Crystal; System; Theory; Remark; Result
ZrCl4 adsorbed on Si-terminated ZrSi2(021) (axes c < a < b); -; rev-vdW-DF2; -; "minimum adsorbate–surface Zr–Si distance 2.80 Å; nearest-neighbour distance from adsorbate Zr to surface Zr 3.64 Å; minimum adsorbate–surface Cl–Zr distance 2.66 Å; maximum Zr–Cl bond distance in the adsorbate 2.53 Å"
Zr(NMe2)4 adsorbed on bare C54-TiSi2(001); coverage 0.64 per nm², intact; r²SCAN+rVV10; "the thin slab distorts; the surface is metastable, as it has a lower form; a bond of the surface opens"; "shortest Zr-Si bond length between adsorbate and surface 2.69 Å; shortest N-Ti bond length between adsorbate and surface 2.18 Å; largest Zr-N bond length change, adsorbed minus free molecule 0.221 Å; largest C-N bond length change, adsorbed minus free molecule 0.037 Å; largest C-H bond length change, adsorbed minus free molecule -0.013 Å"